Computed values

DFT (PBEsol) gives substitutional Ga in cubic diamond (carbon) (q = -1) an interatomic separation r(Ga-C) for the 4 C atoms closest to Ga of 1.77 Å and a Ga–C stretching force constant for the 4 nearest C neighbors of 26.1 eV/Å².